Simulation summary

AsKO$_5$Ti (Pna2$_1$, #33) was studied in r2SCAN+rVV10, where its formation energy equals -2.39 eV/atom.
Au$_2$V (Cmcm, #63) was studied in hybrid DFT (HSE06), where its formation energy equals -0.31 eV/atom.
Within BEEF-vdW, with its ensemble's spread, B2 AlPd is found to have a formation energy of -0.83 eV/atom. When AlPd (phase not stated) is measured, the formation enthalpy is -185 kJ/mol.
Al$_2$CuO$_4$ (Fd$\bar{3}$m, #227) was studied in vdW-DF-cx, where its formation energy equals -2.38 eV/atom. When it is measured, the formation enthalpy is -1823 kJ/mol (298 K).